Relaxed structures from a DFT study of these cases:
- interstitial S in NbAl3 (I4/mmm)
- a neutral Al vacancy in NbAl3 (I4/mmm); the lowest of the inequivalent Al sites
- S trapped at a vacancy of Al in NbAl3 (I4/mmm); the lowest of the inequivalent Al sites
- a neutral Nb vacancy in NbAl3 (I4/mmm)
- S trapped at a vacancy of Nb in NbAl3 (I4/mmm)
- S migration by the interstitial mechanism in NbAl3 (I4/mmm)

They can include metastable forms, forms that only their symmetry keeps from distorting, and reference structures, such as a clean host or a free molecule. Many lattices were held, and may come from another functional. Learned potentials proposed many of the starting structures, and made any amorphous part.

A supercell (81 Al, 27 Nb and 1 S atoms), relaxed in r2SCAN:
109
Lattice="0 -11.5035 0 -11.5035 0 0 5.7518 -5.7518 -12.8684" pbc="T T T"
Al -3.778 -15.294 -12.861
Al -0.057 -15.293 -12.863
Nb -5.747 -13.425 -12.863
Nb 1.913 -13.425 -12.863
Nb -5.748 -9.581 -12.863
Nb 1.913 -9.582 -12.863
Al -3.777 -7.714 -12.862
Al -0.056 -7.712 -12.861
Nb -5.51 -5.754 -12.766
Nb 1.676 -5.749 -12.766
Al 3.834 -15.273 -12.534
Al 3.834 -7.732 -12.535
Al -5.695 -15.346 -10.689
Al -1.917 -15.315 -10.706
Al 1.861 -15.345 -10.689
Al -3.829 -13.406 -10.718
Al -0.006 -13.406 -10.718
Al 3.835 -13.382 -10.672
Al -5.741 -11.503 -10.726
Al -1.917 -11.504 -10.723
Al 1.907 -11.504 -10.726
Al -3.828 -9.6 -10.718
Al -0.005 -9.6 -10.718
Al 3.835 -9.625 -10.672
Al -5.695 -7.662 -10.689
Al -1.917 -7.691 -10.706
Al 1.861 -7.661 -10.689
Al -3.78 -5.752 -10.683
Al -0.054 -5.751 -10.684
Al 3.835 -5.751 -10.622
Nb -3.826 -15.328 -8.562
Nb -0.008 -15.328 -8.562
Al -5.75 -13.423 -8.574
Al -1.917 -13.415 -8.58
Al 1.916 -13.423 -8.575
Nb -3.838 -11.503 -8.579
Nb 0.004 -11.503 -8.579
Nb 3.835 -11.503 -8.577
Al -5.75 -9.584 -8.575
Al -1.917 -9.592 -8.58
Al 1.916 -9.584 -8.575
Nb -7.669 -7.667 -8.568
Nb -3.825 -7.679 -8.562
Nb -0.008 -7.679 -8.562
Al -1.917 -5.751 -8.568
Nb -7.669 -3.836 -8.568
Al -5.738 -5.752 -8.546
Al 1.905 -5.752 -8.546
Al -3.849 -13.435 -6.461
Al 0.015 -13.436 -6.462
Al -5.778 -11.503 -6.46
Al -1.917 -11.503 -6.488
Al 1.945 -11.503 -6.461
Al -3.849 -9.572 -6.461
Al 0.015 -9.571 -6.462
Al -7.669 -13.435 -6.435
Al -7.669 -9.571 -6.435
Al -5.755 -7.663 -6.433
Al -1.917 -7.654 -6.445
Al 1.921 -7.663 -6.433
Al -7.669 -5.752 -6.43
Al -3.835 -5.752 -6.425
Al 0.001 -5.752 -6.425
Al -5.756 -3.84 -6.433
Al -1.917 -3.849 -6.445
Al 1.922 -3.84 -6.433
Al -3.913 -11.503 -4.437
Al 0.08 -11.504 -4.441
Nb -1.917 -9.544 -4.356
Nb -1.917 -1.959 -4.356
Al -7.669 -11.503 -4.286
Nb -9.567 -9.57 -4.311
Nb -5.771 -9.57 -4.311
Al -7.669 -7.658 -4.297
Al -3.85 -7.653 -4.286
Al 0.016 -7.653 -4.286
Nb -9.582 -5.751 -4.292
Nb -5.756 -5.751 -4.292
Nb -1.917 -5.751 -4.282
Al -7.669 -3.844 -4.297
Al -3.85 -3.849 -4.286
Al 0.016 -3.85 -4.286
Nb -9.567 -1.933 -4.311
Nb -5.771 -1.933 -4.312
Al -1.914 -11.503 -2.814
Al -9.579 -11.503 -2.165
Al -5.76 -11.503 -2.165
Al -7.669 -9.58 -2.154
Al -3.885 -9.575 -2.17
Al 0.052 -9.574 -2.171
Al -9.579 -7.654 -2.152
Al -5.759 -7.655 -2.152
Al -9.579 -3.849 -2.152
Al -5.759 -3.849 -2.152
Al -7.669 -1.923 -2.154
Al -3.885 -1.928 -2.171
Al 0.052 -1.929 -2.17
Al -1.917 -7.713 -2.124
Al -7.669 -5.751 -2.147
Al -3.817 -5.751 -2.143
Al -0.017 -5.751 -2.143
Al -1.918 -3.79 -2.124
S -1.917 -11.502 -0.751
Nb -7.669 -11.503 -0.005
Nb -7.67 -7.639 0.001
Al -9.596 -5.751 -0.003
Al -5.742 -5.752 -0.003
Al -1.917 -5.752 -0.003
Nb -7.668 -3.864 0.001

A supercell (80 Al, 27 Nb and 1 S atoms), relaxed in r2SCAN:
108
Lattice="0 -11.5035 0 -11.5035 0 0 5.7518 -5.7518 -12.8684" pbc="T T T"
Al -3.843 -15.347 -12.866
Al 0.009 -15.347 -12.866
Al 3.835 -15.346 -12.866
Nb -1.917 -13.421 -12.865
Nb 1.922 -13.421 -12.865
Nb 5.748 -13.421 -12.865
Al -3.843 -11.495 -12.866
Al 0.009 -11.496 -12.866
Al 3.835 -11.497 -12.865
Nb -1.917 -9.582 -12.865
Nb 1.978 -9.526 -12.852
Nb 5.693 -9.528 -12.851
Al -3.842 -7.669 -12.865
Al 0.008 -7.669 -12.865
Nb -1.917 -5.756 -12.865
Nb 1.977 -5.812 -12.851
Nb 5.691 -5.813 -12.852
Al -5.757 -15.343 -10.715
Al -1.917 -15.341 -10.726
Al 1.923 -15.343 -10.716
Al -3.837 -13.421 -10.726
Al 0.003 -13.421 -10.725
Al 3.835 -13.421 -10.715
Al -5.757 -11.5 -10.716
Al -1.917 -11.501 -10.725
Al 1.923 -11.499 -10.715
Al -3.838 -9.582 -10.716
Al 0.005 -9.581 -10.715
Al 3.835 -9.588 -10.669
Al -5.75 -7.67 -10.669
Al -1.917 -7.669 -10.716
Al 1.916 -7.669 -10.669
Al -3.839 -5.757 -10.716
Al 0.005 -5.757 -10.716
Al 3.835 -5.751 -10.669
Al -5.752 -13.421 -8.571
Al -1.917 -13.421 -8.584
Al 1.918 -13.421 -8.57
Nb -7.669 -11.506 -8.568
Nb -3.834 -11.504 -8.583
Nb 0.001 -11.504 -8.583
Al -5.749 -9.589 -8.551
Al -1.917 -9.587 -8.571
Al 1.915 -9.589 -8.551
Nb -7.669 -7.669 -8.564
Nb -3.832 -7.67 -8.568
Nb -0.002 -7.669 -8.568
Al -1.917 -5.752 -8.571
Al -5.749 -5.75 -8.552
Al 1.915 -5.75 -8.551
Nb -7.669 -3.833 -8.568
Nb -3.834 -3.835 -8.583
Nb 0.001 -3.835 -8.583
Al -7.668 -13.421 -6.428
Al -3.835 -13.421 -6.446
Al 0.002 -13.421 -6.446
Al -5.751 -11.504 -6.432
Al -1.917 -11.502 -6.446
Al 1.918 -11.504 -6.431
Al -7.669 -9.586 -6.419
Al -3.834 -9.586 -6.432
Al 0 -9.587 -6.431
Al -5.752 -7.669 -6.42
Al -1.917 -7.669 -6.428
Al 1.918 -7.669 -6.42
Al -7.669 -5.753 -6.42
Al -3.834 -5.752 -6.432
Al 0 -5.752 -6.432
Al -5.751 -3.835 -6.432
Al -1.917 -3.836 -6.446
Al 1.918 -3.835 -6.432
Nb -9.58 -13.421 -4.295
Nb -5.757 -13.421 -4.295
Nb -1.917 -13.421 -4.307
Al -7.669 -11.503 -4.288
Al -3.836 -11.502 -4.316
Al 0.002 -11.502 -4.316
Nb -9.587 -9.588 -4.277
Nb -5.75 -9.588 -4.277
Nb -1.917 -9.581 -4.295
Al -7.669 -7.669 -4.276
Al -3.835 -7.669 -4.288
Al 0.002 -7.669 -4.288
Nb -9.587 -5.751 -4.277
Nb -5.75 -5.751 -4.277
Nb -1.917 -5.758 -4.295
Al -7.669 -3.836 -4.288
Al -3.836 -3.836 -4.316
Al 0.002 -3.836 -4.316
Al -1.917 -11.499 -2.205
Al -1.917 -3.84 -2.204
Al -3.839 -1.918 -2.204
Al 0.005 -1.917 -2.204
Al -9.592 -11.508 -2.142
Al -5.746 -11.509 -2.142
Al -7.668 -9.59 -2.136
Al -3.83 -9.593 -2.142
Al -0.004 -9.593 -2.142
Al -9.589 -7.669 -2.135
Al -5.748 -7.669 -2.135
Al -1.917 -7.67 -2.144
Al -7.669 -5.749 -2.136
Al -3.83 -5.746 -2.142
Al -0.004 -5.746 -2.142
Al -9.592 -3.83 -2.142
Al -5.745 -3.83 -2.142
Al -7.669 -1.918 -2.144
S -1.917 -1.918 -0.277

A supercell (80 Al, 27 Nb and 1 S atoms), relaxed in r2SCAN:
108
Lattice="0 -11.5035 0 -11.5035 0 0 5.7518 -5.7518 -12.8684" pbc="T T T"
Al -3.843 -15.347 -12.865
Al 0 -15.335 -12.866
Al 3.842 -15.347 -12.865
Nb -1.922 -13.421 -12.865
Nb 1.921 -13.42 -12.865
Al -3.842 -11.494 -12.866
Al -0.001 -11.507 -12.866
Al 3.842 -11.494 -12.865
Al -3.785 -7.67 -12.771
Al 3.784 -7.668 -12.771
Al -5.752 -15.335 -10.72
Al -1.917 -15.335 -10.727
Al 1.916 -15.335 -10.726
Al -3.836 -13.421 -10.727
Al 0 -13.421 -10.725
Al 3.835 -13.421 -10.727
Al -5.753 -11.507 -10.72
Al -1.917 -11.507 -10.727
Al 1.916 -11.507 -10.727
Al -3.833 -9.596 -10.719
Al -0.001 -9.593 -10.723
Al 3.832 -9.595 -10.719
Al -5.752 -7.669 -10.702
Al -1.904 -7.669 -10.712
Al 1.903 -7.669 -10.712
Al -3.833 -5.743 -10.719
Al 0 -5.745 -10.723
Al 3.833 -5.742 -10.718
Al -5.752 -13.421 -8.578
Al -1.921 -13.421 -8.59
Al 1.92 -13.421 -8.59
Nb -3.835 -11.503 -8.578
Nb -0.001 -11.507 -8.571
Nb 3.834 -11.503 -8.578
Al -5.752 -9.59 -8.565
Al -1.918 -9.587 -8.578
Al 1.918 -9.587 -8.578
Nb -3.838 -7.669 -8.585
Nb 0 -7.669 -8.578
Nb 3.837 -7.669 -8.585
Al -1.919 -5.751 -8.578
Al 1.917 -5.751 -8.578
Al -5.752 -5.748 -8.566
Nb -3.835 -3.835 -8.578
Nb 0 -3.831 -8.571
Nb 3.834 -3.835 -8.578
Al 0 -13.421 -6.453
Al -7.666 -13.421 -6.436
Al -3.839 -13.421 -6.436
Al -5.752 -11.504 -6.428
Al -1.927 -11.502 -6.437
Al 1.926 -11.502 -6.437
Al -7.666 -9.586 -6.429
Al -3.838 -9.586 -6.429
Al -0.001 -9.573 -6.444
Al -5.752 -7.669 -6.43
Al -1.925 -7.669 -6.433
Al 1.924 -7.669 -6.433
Al -7.666 -5.752 -6.429
Al -3.838 -5.753 -6.429
Al 0 -5.766 -6.444
Al -5.752 -3.834 -6.429
Al -1.927 -3.837 -6.438
Al 1.926 -3.836 -6.438
Al 0 -11.455 -4.384
Al 0 -3.885 -4.386
Al -7.678 -11.511 -4.291
Al -3.826 -11.511 -4.29
Nb -9.586 -9.584 -4.288
Nb -5.753 -9.591 -4.291
Nb -1.918 -9.583 -4.288
Al -7.666 -7.669 -4.29
Al -3.838 -7.669 -4.29
Al 0 -7.669 -4.284
Nb -1.918 -5.755 -4.287
Nb 1.917 -5.755 -4.288
Nb -5.752 -5.748 -4.291
Al -7.678 -3.828 -4.292
Al -3.826 -3.827 -4.291
Nb -5.752 -1.917 -4.287
Nb 1.866 -1.918 -4.25
Nb -1.868 -1.918 -4.25
Al -0.001 -9.593 -2.15
Al 0 -5.747 -2.15
Al -9.564 -11.482 -2.144
Al -5.753 -11.503 -2.149
Al -1.94 -11.482 -2.144
Al -7.661 -9.578 -2.144
Al -3.843 -9.578 -2.143
Al -9.586 -7.669 -2.138
Al -5.753 -7.669 -2.143
Al -1.918 -7.669 -2.138
Al -7.661 -5.76 -2.144
Al -3.844 -5.761 -2.144
Al -9.564 -3.856 -2.144
Al -1.941 -3.858 -2.144
Al -5.752 -3.835 -2.15
Al -7.675 -1.918 -2.137
Al -3.83 -1.917 -2.137
S -0.003 -1.923 -2.143
Nb 0 -7.669 0
Nb -7.666 -3.836 0
Nb -3.838 -3.836 0
Nb -0.001 -3.783 -0.039
Al -5.752 -1.917 -0.003
Nb 0 -0.051 -0.037
Nb -7.666 0.001 0
Nb -3.839 0.001 0.001

A supercell (81 Al, 26 Nb and 1 S atoms), relaxed in r2SCAN:
108
Lattice="0 -11.5035 0 -11.5035 0 0 5.7518 -5.7518 -12.8684" pbc="T T T"
S -5.752 -5.753 -11.861
Al -1.906 -15.318 -10.744
Al 1.907 -15.318 -10.744
Al -5.751 -15.22 -10.659
Al -3.813 -13.411 -10.744
Al 0.001 -13.414 -10.726
Al 3.815 -13.411 -10.744
Al -5.751 -11.504 -10.71
Al -1.91 -11.504 -10.727
Al 1.911 -11.504 -10.726
Al -3.814 -9.597 -10.744
Al 0 -9.594 -10.727
Al 3.814 -9.597 -10.744
Al -5.751 -7.788 -10.658
Al -1.907 -7.69 -10.744
Al 1.907 -7.69 -10.744
Al -3.716 -5.752 -10.659
Al 0 -5.752 -10.71
Al 3.715 -5.752 -10.658
Nb -3.835 -15.339 -8.592
Nb 0 -15.33 -8.572
Nb 3.835 -15.339 -8.592
Al -1.915 -13.42 -8.579
Al 1.916 -13.42 -8.579
Nb -3.825 -11.504 -8.572
Nb 0 -11.504 -8.574
Nb 3.826 -11.504 -8.572
Al -1.915 -9.588 -8.579
Al 1.916 -9.588 -8.578
Nb -3.834 -7.669 -8.592
Nb 0.001 -7.678 -8.572
Nb 3.835 -7.669 -8.591
Al -5.752 -13.402 -8.537
Al -5.751 -9.606 -8.537
Al -5.751 -5.752 -8.536
Al -1.898 -5.752 -8.537
Al 1.898 -5.752 -8.536
Al -7.672 -13.415 -6.434
Al -3.83 -13.414 -6.434
Al 0 -13.415 -6.432
Al -5.751 -11.504 -6.424
Al -1.911 -11.504 -6.433
Al 1.912 -11.504 -6.433
Al -7.672 -9.593 -6.434
Al -3.83 -9.593 -6.433
Al 0 -9.593 -6.433
Al -5.751 -7.671 -6.429
Al -1.91 -7.673 -6.434
Al 1.911 -7.673 -6.434
Al -7.671 -5.752 -6.429
Al -3.832 -5.752 -6.429
Al 0 -5.752 -6.424
Al -5.751 -3.833 -6.429
Al -1.91 -3.831 -6.434
Al 1.911 -3.831 -6.433
Nb -5.751 -13.424 -4.301
Al -7.668 -11.504 -4.274
Al -3.835 -11.504 -4.274
Nb -5.752 -9.584 -4.301
Nb -1.915 -9.588 -4.286
Nb 1.915 -9.589 -4.285
Al -7.67 -7.671 -4.291
Al -3.832 -7.671 -4.292
Al 0 -7.669 -4.274
Nb -5.751 -5.752 -4.296
Nb -1.92 -5.752 -4.301
Nb 1.921 -5.752 -4.301
Al -7.67 -3.833 -4.292
Al -3.832 -3.833 -4.291
Al 0.001 -3.836 -4.274
Nb -1.915 -1.915 -4.285
Nb 1.916 -1.916 -4.286
Al 0 -11.504 -4.221
Al -5.751 -11.504 -2.158
Al -5.751 -7.667 -2.153
Al -7.667 -5.752 -2.153
Al -3.836 -5.752 -2.153
Al 0 -5.752 -2.158
Al -5.751 -3.837 -2.153
Al -9.562 -11.504 -2.149
Al -1.941 -11.503 -2.149
Al -7.661 -9.578 -2.144
Al -3.842 -9.577 -2.144
Al 0 -9.563 -2.149
Al -9.577 -7.662 -2.144
Al -1.926 -7.662 -2.144
Al -9.577 -3.842 -2.144
Al -1.926 -3.842 -2.144
Al -7.661 -1.927 -2.144
Al -3.841 -1.926 -2.144
Al 0.001 -1.941 -2.149
Nb -7.649 -11.504 -0.007
Nb -3.853 -11.504 -0.006
Al -9.637 -9.637 -0.036
Al -5.751 -9.573 -0.006
Al -1.866 -9.638 -0.037
Nb -7.666 -7.667 -0.009
Nb -3.837 -7.667 -0.009
Nb 0 -7.65 -0.006
Al -9.572 -5.752 -0.006
Al -5.751 -5.752 -0.016
Al -1.931 -5.752 -0.006
Nb 0 -3.854 -0.006
Nb -7.666 -3.838 -0.009
Nb -3.836 -3.837 -0.009
Al -9.638 -1.866 -0.037
Al -5.751 -1.932 -0.006
Al -1.865 -1.866 -0.034
